DFT results

Compound	Symmetry	Case	Method	Result
orthorhombic ordered Zr$_{1.5}$Ti$_{0.5}$WSi$_{2}$	Amm2	-	DFT-PBEsol	polycrystalline longitudinal sound velocity 6.476 km/s; transverse sound velocity v$_{t}$ of the polycrystalline aggregate 3.826 km/s; θ$_{D}$^el 499.2 K
BaAu2Ga2	I4/mmm	-	DFT (r2SCAN)	enthalpy of formation -0.62 eV per atom
tetragonal copper cadmium germanium selenide	-	Mo$_{\mathrm{Ge}}$ center, sublattice concentration 1/5	DFT (r2SCAN)	unit-cell parameter a 5.776 Å; c-axis lattice parameter 11.10 Å; mean dopant-site bond length (CN = 4) 2.439 Å; per-atom volume change ΔV/V$_{0}$ 0.242 %
monoclinic Rh$_{5}$VTi$_{6}$	C2/m	Au$_{\mathrm{Rh}}$ center (next to 4 Rh, 8 Ti and 2 V), sublattice concentration 1/15	hybrid DFT (HSE06)	near-Fermi-level density of states (DOS, window half-width ≈ 0.4 eV) 0.571 states/eV per atom
monoclinic Sn$_{2}$AgAu	P2$_{1}$/m	(001) face, 21.1 Å thin film	DFT-PBEsol	work function φ 4.21 eV
trigonal MoTi$_{2}$Ba$_{3}$O$_{9}$	P$\bar{3}$m1	-	DFT (r2SCAN)	near-Fermi-level density of states (DOS, window half-width ≈ 0.4 eV) 0.287 states/eV per atom
monoclinic thallium(I) hexafluoroantimonate	C2/m	(100) face, 3.8 Å thin film	HSE12s	calculated E$_{g}$^dir 6.351 eV
2H-barium nickel trioxide	P6$_{3}$/mmc	Mo$_{\mathrm{Ni}}$ center, sublattice concentration 1/6	DFT (r2SCAN)	substitution energy E$_{sub}$ -3.91 eV